(CH3)2NNH2 adsorbed on Ir(111) precovered with 3.1 acac per nm², 1.61 nm² cell, acac: acetylacetonate by rev-vdW-DF2 (remark: the layer has a lower arrangement that the search missed; the search may have missed a lower arrangement of the layer) -> Bader charge on the adsorbate (net) 0.01 e, ΔΦ_ads -0.08 eV, highest harmonic wavenumber of the adsorbate 3361 cm-1
Ru(chd)(CO)3 adsorbed on Ru(0001) precovered with 3.8 CO per nm², 1.59 nm² cell, chd: 1,3-cyclohexadiene by rev-vdW-DF2 -> Bader charge on the adsorbate (net) -1.23 e, ΔΦ_ads -0.78 eV, highest harmonic wavenumber of the adsorbate 3101 cm-1